Calculated properties

Task: estimate the r²SCAN+rVV10 result for TaS2 (R-3m).
Answer: density of states within about 0.4 eV of the Fermi energy 0.457 states/eV per atom

Task: estimate the hybrid DFT (HSE06) result for the Mo<sub>V</sub> defect in A15 V<sub>3</sub>Sn (4.17% Mo).
Answer: density of states within about 0.4 eV of the Fermi energy 0.827 states/eV per atom

Q: What does r²SCAN+D3(BJ)-ATM give for Au substituting for Pd (next to 4 Cu, 4 Mg and 6 Pd) in Mg4Pd5Cu (P4/mmm) (1 in 20)?
A: The density of states within about 0.4 eV of the Fermi energy is 0.288 states/eV per atom.

Task: estimate the DFT-LDA result for Ca<sub>2</sub>CoPt<sub>3</sub>Si<sub>4</sub> (P-4m2).
Answer: density of states within about 0.4 eV of the Fermi energy 0.501 states/eV per atom, spin polarisation near the Fermi level 0.40 % and largest single-site spin moment (m<sub>max</sub>) 0.464 μ_B

Task: estimate the mTASK result for the Cd<sub>Pd</sub> defect (next to 5 Pd and 5 Ti) in Ti<sub>3</sub>Pd<sub>5</sub> (P4/mmm) (10% Cd).
Answer: density of states within about 0.4 eV of the Fermi energy 0.586 states/eV per atom

Q: What does DFT (PBEsol) give for Ti<sub>2</sub>WCo (Cmmm)?
A: The density of states within about 0.4 eV of the Fermi energy is 0.896 states/eV per atom, the Hill shear modulus is 68.16 GPa, the E<sub>VRH</sub> is 183.4 GPa, the largest single-site spin moment (m<sub>max</sub>) is 0.000 μ_B, the VRH Poisson's ratio is 0.346 and the longitudinal wave velocity of the polycrystalline aggregate is 5.391 km s⁻¹.

Q: What does r²SCAN+D3(BJ)+SOC give for Sc<sub>6</sub>ZrS<sub>8</sub> (Fm-3m)?
A: The density of states within about 0.4 eV of the Fermi energy is 0.511 states/eV per atom.

Q: What does hybrid DFT (HSE06) give for Sr2AgCu3P4 (P-4m2)?
A: The density of states within about 0.4 eV of the Fermi energy is 0.280 states/eV per atom.